Calculated properties

1. BiAlO3 (No. 8): MACE-MPA-0 (machine-learned potential) cell volume per atom 12.5 A^3/atom
2. zinc germanium nitride (ZnGeN2) (No. 122), (001) biaxial strain, ε = -1%: PBEsol lowest Γ-point phonon frequency excluding acoustic modes (imaginary reported as negative) 165.1 1/cm